Computed values

compound & system & functional & result \\
\hline
gaseous Mg(OH)(OtBu)⁻ & doublet, anion of: (tert-butoxo)(hydroxo)magnesium & ωB97X-D3(BJ) & r(Mg-O) (center to ligand) 1.885 angstrom; O-Mg-O bond angle 119 degrees \\
gaseous Mg(O2CH)2 & name: bis(formato)magnesium & ωB97X-D3(BJ) & r(Mg-O) (center to ligand) 2.016 angstrom; smallest angle between two Mg–O bonds at the same Mg atom 66 degrees; ∠(O–Mg–O)_max 135 degrees \\